Calculated properties

Ta6C (P-31m, No. 162); DFT-PBEsol; formation energy from the elements -0.07 eV per atom